La4Ge4Br (space group I-4m2) by r2SCAN+rVV10 → current spin polarisation (positive for majority spin) -19 %, v_F (rms) 3.17 10⁵ m/s, lowest plasma frequency ω_p along any direction 0.67 eV, resistivity–mean free path product 43.0 10⁻¹⁶ Ω m², minimum ρλ over the transport axes 30.5 10⁻¹⁶ Ω m², resistivity–mean free path product along the least favorable axis 232.9 10⁻¹⁶ Ω m²
LaOS2Zr (space group Pnma) by r2SCAN+rVV10 → current spin polarisation (positive for majority spin) -5 %, v_F (rms) 2.57 10⁵ m/s, lowest plasma frequency ω_p along any direction 0.41 eV, resistivity–mean free path product 56.2 10⁻¹⁶ Ω m², minimum ρλ over the transport axes 20.5 10⁻¹⁶ Ω m², resistivity–mean free path product along the least favorable axis 509.8 10⁻¹⁶ Ω m²
B4V3 (space group Immm) by DFT (r2SCAN) → current spin polarisation (positive for majority spin) 0.0 %, lowest plasma frequency ω_p along any direction 4.62 eV, ω_p (maximum over directions) 5.24 eV, average ρλ product 9.7 10⁻¹⁶ Ω m², minimum ρλ over the transport axes 8.1 10⁻¹⁶ Ω m², resistivity–mean free path product along the least favorable axis 10.8 10⁻¹⁶ Ω m²
BeSiTi (space group P4/nmm) by DFT (r2SCAN) → current spin polarisation (positive for majority spin) 0.0 %
GaGeMg (space group P4/nmm) by DFT (r2SCAN) → current spin polarisation (positive for majority spin) 0.0 %, lowest plasma frequency ω_p along any direction 5.62 eV, ω_p (maximum over directions) 8.02 eV, resistivity–mean free path product 10.2 10⁻¹⁶ Ω m², minimum ρλ over the transport axes 8.5 10⁻¹⁶ Ω m², resistivity–mean free path product along the least favorable axis 17.3 10⁻¹⁶ Ω m²
Ac3B2La3N7 (space group Cm) by r2SCAN+rVV10 → current spin polarisation (positive for majority spin) 0.0 %, v_F (rms) 4.91 10⁵ m/s, lowest plasma frequency ω_p along any direction 1.16 eV, resistivity–mean free path product 80.2 10⁻¹⁶ Ω m², minimum ρλ over the transport axes 44.1 10⁻¹⁶ Ω m², resistivity–mean free path product along the least favorable axis 174.2 10⁻¹⁶ Ω m²
ZrMo2C (space group I4/mmm) by DFT (r2SCAN) → current spin polarisation (positive for majority spin) 0.0 %, lowest plasma frequency ω_p along any direction 3.98 eV, ω_p (maximum over directions) 4.12 eV, resistivity–mean free path product 19.8 10⁻¹⁶ Ω m², minimum ρλ over the transport axes 19.8 10⁻¹⁶ Ω m², resistivity–mean free path product along the least favorable axis 19.8 10⁻¹⁶ Ω m²
B2PrRh3 (space group P6/mmm) by r2SCAN+rVV10 → current spin polarisation (positive for majority spin) 0.0 %, v_F (rms) 4.83 10⁵ m/s, lowest plasma frequency ω_p along any direction 3.25 eV, resistivity–mean free path product 11.1 10⁻¹⁶ Ω m², minimum ρλ over the transport axes 5.5 10⁻¹⁶ Ω m², resistivity–mean free path product along the least favorable axis 22.7 10⁻¹⁶ Ω m²